We ran GGA-PBEsol on ordered Hf0.5Zr0.5O2 (R-3m) (at a pressure of 8 GPa) and found that its volumetric change is -2.846 %. We ran PET-MAD-S 1.6 (machine-learned potential) on Pb2InN (Cmcm) and found that its lowest optical-branch frequency at the BZ center (negative for an imaginary mode) is -163.4 cm-1. When In1 La1 S1 Te1 (R3m) is calculated with GGA-PBEsol, the unit cell dimension a is 4.378 Å, the length of lattice vector c is 22.72 Å, the crystal density is 5.460 g/cm3 and the mean NN distance is 3.029 Å. When Hf1 Mo2 Nb1 S8 (P-6m2) is calculated with PBE+D3(BJ), the crystal density is 5.364 g/cm3, the mean NN distance is 2.452 Å, the unit cell dimension a is 3.275 Å, the length of lattice vector c is 24.00 Å and the ⟨dNN⟩ (Hf site, 6-fold coordination) is 2.495 Å.